DFT results

tetragonal Zr$_{4}$NbPd$_{3}$ in P4/mmm, tetragonal by DFT-r2SCAN -> EFG V$_{zz}$ (Nb) 9.24 ×10²¹ V/m², η$_{Q}$(Nb) 0.00, abs(C$_{Q}$) for Nb 71.5 MHz, highest pure quadrupole resonance frequency of niobium 11.9 MHz
monoclinic Ag$_{6}$SF$_{5}$ in C2/m, monoclinic by DFT-r2SCAN -> unscreened Drude ħω_p 1.65 eV, minimum principal-axis bare plasma energy ħω_p,min 0.84 eV, lowest plasmon energy ħω_pl 0.93 eV, width of the transparent region above the plasmon frequency 0.11 eV, solar-weighted absorptance of an optically thick sample 80 %, T$_{vis}$ of a 10 nm film 76 %